Computed values

Task: estimate the optB86b-vdW result for ScZrAu6 (P4/mmm).
Answer: mean density of states in a window of roughly ±0.2 eV centred on E_F 0.898 states/eV per atom

Task: estimate the DFT-PBEsol result for LiTaRuSi (#216).
Answer: stiffness matrix element C44 138.5 GPa, Poisson's ratio (Voigt–Reuss–Hill average) 0.290, aggregate compressional wave velocity V_P 5.830 km s⁻¹, speed of sound (shear waves, polycrystal) 3.170 km s⁻¹ and Debye temperature (elastic) 443.1 K